{"formula": "Y3RhGa3Sn2", "case": "(10-10) film, about 12 Å thick (on the ordered crystal's own axes)", "xc": "HSE06 hybrid DFT", "D(E) averaged from about 0.2 eV below to about 0.2 eV above E_F [states/eV per atom]": 0.359}